Computed values

Q: What does r²SCAN and r²SCAN+rVV10 give for AgGaP2S6 (C2)?
A: The static dielectric constant is 12.5.

Task: estimate the HSE06 result for p-type carriers in tetragonal Cu1 Dy1 O1 Se1 (P4/nmm).
Answer: highest power factor over relaxation time (300 K) 18 ×10¹⁰ W/(m K² s), highest power factor over relaxation time (600 K) 38 ×10¹⁰ W/(m K² s) and highest power factor over relaxation time (900 K) 55 ×10¹⁰ W/(m K² s)

Task: estimate the HSE06 with spin–orbit coupling result for electrons in Sr2YTaO6 (I4/m).
Answer: Seebeck coefficient at 900 K (doping 1e+18 per cm³) -737 μV/K, Seebeck coefficient at 900 K (doping 1e+19 per cm³) -539 μV/K, Seebeck coefficient at 900 K (doping 1e+20 per cm³) -342 μV/K and Seebeck coefficient at 900 K (doping 1e+21 per cm³) -156 μV/K

Task: estimate the HSE06 with spin–orbit coupling result for mobile electrons in tetragonal strontium magnesium bismuth fluoride SrMgBiF (P4/nmm).
Answer: Seebeck coefficient at 300 K (doping 1e+18 per cm³) -350 μV/K, Seebeck coefficient at 300 K (doping 1e+19 per cm³) -166 μV/K, Seebeck coefficient at 300 K (doping 1e+20 per cm³) -63 μV/K and Seebeck coefficient at 300 K (doping 1e+21 per cm³) -33 μV/K